Computed values

MACE-MPA-0 (machine-learned potential) gives In2O3 (diindium trioxide) (space group P3_121) (-0.5% (11-20) biaxial strain) an energy relative to the unstrained structure of 0.470 meV/atom and a half-trace of the in-plane stress tensor (compression negative) of -1.191 GPa.
PET-OMAD-S+D3(BJ) (machine-learned potential) predicts that GeO2 (germanium(IV) oxide) (space group Pccn) (+4.5% (001) biaxial strain) has an energy relative to the unstrained structure of 25.76 meV/atom and a half-trace of the in-plane stress tensor (compression negative) of 6.130 GPa.
SevenNet-0 (machine-learned potential) gives RbNaH2O2 (space group Pm) (-3% strain along the [001] axis, no transverse cell relaxation) an energy relative to the unstrained structure of 1.622 meV/atom and a uniaxial stress (+ tensile, − compressive) of -1.048 GPa.
PET-OMAD-S (machine-learned potential) predicts that VPt2Si3 (space group Pmc2_1) (+2.4% biaxial strain parallel to (001), zero out-of-plane strain) has an energy relative to the unstrained structure of 20.65 meV/atom and a half-trace of the in-plane stress tensor (compression negative) of 9.225 GPa.
DFT-PBE predicts that MgCd5S3Te3 (space group Pm) (+3.6% biaxial strain parallel to (001), zero out-of-plane strain) (remark: doubtful) has an energy relative to the unstrained structure of 21.23 meV/atom.
GFN1-xTB (tight binding) gives CuAu-ordered GaAlAs2 (uniaxially strained by +2% along [001]) an energy relative to the unstrained structure of 1.499 meV/atom and a uniaxial stress (+ tensile, − compressive) of 1.082 GPa.
PBE+D4 gives CaB6 (calcium boride) (space group Pm-3m) (+0.8% (110) biaxial strain) (remark: doubtful: it includes the strain energy of another functional's geometry) an energy relative to the unstrained structure of 2.871 meV/atom.
DFT-PBEsol gives Ti2Ni2GeSi (space group P2_1/m) (+1% biaxial strain parallel to (010), zero out-of-plane strain) an energy relative to the unstrained structure of 3.168 meV/atom and a half-trace of the in-plane stress tensor (compression negative) of 3.888 GPa.
PET-MAD-S 1.6 (machine-learned potential) gives Ag2Se (space group P212121) (-0.75% biaxial strain in the (001) plane) an energy relative to the unstrained structure of 0.381 meV/atom and a half-trace of the in-plane stress tensor (compression negative) of -0.388 GPa.
SevenNet-l3i5 (machine-learned potential) gives LiFeP2O7 (lithium iron(III) diphosphate) (space group P2_1) (-3% strain along the [001] axis, no transverse cell relaxation) (remark: not the ground state) an energy relative to the unstrained structure of 4.594 meV/atom and a uniaxial stress (+ tensile, − compressive) of -4.006 GPa.
PET-OMat-S (machine-learned potential) gives ε-FeSi-type nickel monosilicide (+2% biaxial strain parallel to (001), zero out-of-plane strain) an energy relative to the unstrained structure of 10.12 meV/atom and a half-trace of the in-plane stress tensor (compression negative) of 6.771 GPa.
DFT-PBEsol gives Ba2CaTi3O9 (space group Cmmm) (+2.4% shear strain between [001] and [100]) an energy relative to the unstrained structure of 2.486 meV/atom and a shearing stress (τ) of 2.749 GPa.
CHGNet 0.3.0 (machine-learned potential) predicts that InGaTe2 (space group I4/mcm) (+3.6% biaxial strain parallel to (001), zero out-of-plane strain) has an energy relative to the unstrained structure of 6.607 meV/atom and a half-trace of the in-plane stress tensor (compression negative) of 1.239 GPa.
PET-OMat-S (machine-learned potential) gives MnFe2PdNi8 (space group P4mm) (uniaxially strained by -0.75% along [001]) an energy relative to the unstrained structure of 0.284 meV/atom and a uniaxial stress (+ tensile, − compressive) of -1.014 GPa.
DFT-PBE predicts that InGa2PAs2 (space group P3m1) (uniaxially strained by +3% along [11-20]) has an energy relative to the unstrained structure of 5.666 meV/atom and a uniaxial stress (+ tensile, − compressive) of 2.469 GPa.
DFT-PBEsol predicts that PdAuAg2 (space group Pmm2) (-3% biaxial strain in the (001) plane) (remark: doubtful) has an energy relative to the unstrained structure of 21.86 meV/atom.
DFT-PBE predicts that CaMg4Y (space group P-6m2) (-0.8% (0001) biaxial strain) (remark: doubtful: it includes the strain energy of another functional's geometry) has an energy relative to the unstrained structure of 2.752 meV/atom.
DFT-PBE predicts that Ti3Se2O4 (space group C2) (+3% (001) biaxial strain) has an energy relative to the unstrained structure of 5.629 meV/atom and a half-trace of the in-plane stress tensor (compression negative) of 1.236 GPa.
DFT-PBE predicts that YSc2N3 (space group C2/m) (+1% (100) biaxial strain) has an energy relative to the unstrained structure of 2.970 meV/atom and a half-trace of the in-plane stress tensor (compression negative) of 4.047 GPa.
MACE-MPA-0 (machine-learned potential) gives Lu2Si2O7 (space group Fd-3m) (+1% uniaxial strain along [110], other dimensions held) an energy relative to the unstrained structure of 1.126 meV/atom and a uniaxial stress (+ tensile, − compressive) of 3.595 GPa.
PET-OMat-S (machine-learned potential) gives Sr2MgOsO6 (space group Fm-3m) (+2.25% shear strain between [110] and [001]) an energy relative to the unstrained structure of 1.399 meV/atom and a shearing stress (τ) of 1.579 GPa.
PET-OMat-S (machine-learned potential) gives LiLaBi2 (space group P4/nmm) (+1.5% uniaxial strain along [110]) an energy relative to the unstrained structure of 1.152 meV/atom and a uniaxial stress (+ tensile, − compressive) of 0.711 GPa.
rigid-ion Morse (force field) gives MgCaO2 (space group R-3m) (+2% biaxial strain parallel to (11-20), zero out-of-plane strain) an energy relative to the unstrained structure of 8.686 meV/atom and a half-trace of the in-plane stress tensor (compression negative) of 5.722 GPa.
DFT-PBEsol predicts that CsRbO (space group F-43m) (-1.5% (001) biaxial strain) has an energy relative to the unstrained structure of 3.080 meV/atom and a half-trace of the in-plane stress tensor (compression negative) of -1.142 GPa.
MACE-MPA-0 (machine-learned potential) predicts that cinnabar-type CdTe (space group P3121) (+0.75% biaxial strain in the (0001) plane) has an energy relative to the unstrained structure of 0.574 meV/atom and a half-trace of the in-plane stress tensor (compression negative) of 0.377 GPa.
DFT-PBEsol gives wurtzite LiF (space group P63mc) (+2% biaxial strain in the (0001) plane, other dimensions held) an energy relative to the unstrained structure of 1.981 meV/atom and a half-trace of the in-plane stress tensor (compression negative) of 2.415 GPa.
SevenNet-l3i5 (machine-learned potential) predicts that NbReB (space group Fmmm) (uniaxially strained by +3% along [001]) has an energy relative to the unstrained structure of 8.938 meV/atom and a uniaxial stress (+ tensile, − compressive) of 7.561 GPa.
DFT-r2SCAN gives titanium(IV) oxide-B (uniaxially strained by -1% along [010]) an energy relative to the unstrained structure of 1.024 meV/atom and a uniaxial stress (+ tensile, − compressive) of -2.559 GPa.
DFT-PBEsol predicts that Sn4S5Se3 (space group Cm) (-3% (001) biaxial strain) has an energy relative to the unstrained structure of 13.81 meV/atom and a half-trace of the in-plane stress tensor (compression negative) of -3.169 GPa.
PET-OMAD-S (machine-learned potential) predicts that rock-salt caesium chloride (uniaxially strained by +1% along [110]) has an energy relative to the unstrained structure of 0.138 meV/atom and a uniaxial stress (+ tensile, − compressive) of 0.116 GPa.
PET-OMAD-S (machine-learned potential) gives GaP (gallium monophosphide) (space group R-3m) (-1% (11-20) biaxial strain) an energy relative to the unstrained structure of 1.913 meV/atom and a half-trace of the in-plane stress tensor (compression negative) of -1.552 GPa.
DFT-PBEsol predicts that RbAgO (space group I4/mmm) (-1.5% biaxial strain parallel to (100), zero out-of-plane strain) has an energy relative to the unstrained structure of 2.544 meV/atom and a half-trace of the in-plane stress tensor (compression negative) of -1.072 GPa.